{"formula": "LaGaOSeS", "sg": "P21/m, #11", "xc": "HSE", "electron effective mass m* [mₑ]": 0.55}
{"formula": "MgCd3SeTe2S", "sg": "Pm, #6", "xc": "r²SCAN", "electron effective mass m* [mₑ]": 0.13}
{"formula": "Cd3ZnSe4", "sg": "Cm, #8", "xc": "r²SCAN", "electron effective mass m* [mₑ]": 0.10}
{"formula": "RbInO2", "sg": "R-3m, #166", "xc": "GGA-PBEsol", "electron effective mass m* [mₑ]": 0.27}